Computed values

Q: What does RPBE-D3(0) on r2SCAN+rVV10 geometries give for C (one atom) on suspended Stone-Wales-defective graphene (remark: r2SCAN+rVV10 missed the one such barrier measured; bonds of the sheet break open; changing places with one of the sheet's atoms may be far easier; partly strain, at r2SCAN+rVV10's lattice constant)?
A: The transition-state energy E_TS for penetration (isolated-atom reference) is -2.98 eV and the energy at the highest point of the path through the sheet, relative to an adatom on the pristine sheet is -1.84 eV.

Task: estimate the RPBE-D3(0) on r2SCAN+rVV10 geometries result for one N atom on free-standing monolayer h-BN with a single B vacancy whose 3 rim atoms are replaced by O (remark: r2SCAN+rVV10 missed the one such barrier measured; the highest hop lies on one face, not in the crossing; the top is a crossing of two spin states, not a saddle; changing places with one of the sheet's atoms may be far easier; partly strain, at r2SCAN+rVV10's lattice constant).
Answer: transition-state energy E_TS for penetration (isolated-atom reference) 0.64 eV, transition-state energy for crossing the sheet vs. ½ N2 5.67 eV and energy at the highest point of the path through the sheet, relative to an adatom on the pristine sheet 1.06 eV

Q: What does rev-vdW-DF2 on r2SCAN+rVV10 geometries give for one gallium atom on free-standing graphene with a six-atom hole (one ring) whose 6 rim atoms each carry one fluorine atom (remark: the same calculation in r2SCAN+rVV10 missed its lab check)?
A: The relative energy of the permeation transition state (reference: isolated atom) is -0.48 eV and the energy change from an adatom on the pristine sheet to the transition state for crossing the sheet is 0.54 eV.

Q: What does r2SCAN+rVV10 give for a defect-free freestanding 1H-MoS2 monolayer with one F atom on it (remark: r2SCAN+rVV10 missed the one such barrier measured; bonds of the sheet break open)?
A: The transition-state energy E_TS for penetration (isolated-atom reference) is 1.75 eV and the transition-state energy for crossing the sheet vs. ½ F2 is 2.59 eV.

Task: estimate the HSE06-D3(BJ) on r2SCAN+rVV10 geometries result for one Se atom on free-standing monolayer h-BN with a Stone–Wales defect (the relaxed defect's two sides differ, and one is called the upper) (remark: r2SCAN+rVV10 missed the one such barrier measured; bonds of the sheet break open; new bonds form within the sheet; the atom heals the defect; partly strain, at r2SCAN+rVV10's lattice constant).
Answer: transition-state energy E_TS for penetration (isolated-atom reference) 0.31 eV and energy at the highest point of the path through the sheet, relative to an adatom on the pristine sheet 0.78 eV